At the PBEsol level, Si: the Si(001) surface with 1 B and 3 Ge added, and 1 Si removed, structure ffa053 shows a ΔE vs. initial structure of -0.15 eV.
According to PBEsol, WS2: monolayer WS2 with 3 S removed, structure 645b14 has a ΔE vs. initial structure of -0.30 eV.
According to PBEsol, SiC: 4H-SiC with 2 C added and 1 Si removed, structure cc91e6 has a ΔE vs. initial structure of -3.55 eV.
At the PBEsol level, HfO2: monoclinic HfO2 with 1 Mg and 1 O added, in charge state +2, structure d8e15c shows a ΔE vs. initial structure of -0.07 eV.